We ran TPSS on HfTiAu2 (P4mm) and found that its volume is 18.0 Å3/atom.

We ran r2SCAN on InSc3O6 (R-3) and found that its formation energy is -3.25 eV atom⁻¹.

When TiIrCdAl (F-43m) is calculated with PBEsol, the directionally averaged hole effective mass (harmonic mean) is 0.738 m_e, the Voigt–Reuss–Hill shear modulus is 31.97 GPa, the polycrystalline Young's modulus (Hill) is 90.29 GPa, the elastic stiffness coefficient c11 is 178.3 GPa and the elastic stiffness coefficient c12 is 167.2 GPa.

We ran r2SCAN on CdInAlSe3Te (P1) and found that its unit cell dimension a is 5.887 Å, its b is 5.966 Å, its lattice parameter c is 7.098 Å, its ρ_calc is 5.014 g/cc and its average nearest-neighbor distance is 2.506 Å.

We ran PBEsol on CuAg2 (Fmmm) (remark: doubtful: the cells may differ in a second way, such as a distortion that only some of them made, so their differences needn't come from the stated change) and found that its volume is 14.9 Å3/atom.

We ran HISS on ε-molybdic anhydride and found that its calculated energy band gap is 3.91 eV. Experimentally, MoO3 (orthorhombic layer structure, Pbnm, Pnma) has a band gap of 3.05 eV (298 K).

When SrCaTi2SnO8 (Cm) is calculated with SCAN0, the calculated energy band gap is 5.74 eV.

We ran r2SCAN on Sr2MnPbTe4 (P2/m) and found that its ρ_calc is 5.803 g/cc, its average nearest-neighbor distance is 3.154 Å, its unit cell dimension a is 7.908 Å, its b is 4.570 Å, its lattice parameter c is 7.954 Å and its lattice angle β of the conventional cell is 109.3 °.

When YLuZr (P3m1) is calculated with PBEsol, the Debye temperature Θ_D from the average sound velocity is 218.5 K.

We ran PBEsol on CaFeOS (P2_1) and found that its formation energy is -1.62 eV atom⁻¹.

When Sn3Si2Ge (Imm2) (ε_biax = -0.5% in the (001) plane) is calculated with r2SCAN, the wavenumber of the lowest-lying optical phonon at the Brillouin zone centre (negative if imaginary) is 63.93 cm-1.

We ran PBEsol on Al3TaO7 (C222_1) and found that its volume is 10.0 Å3/atom.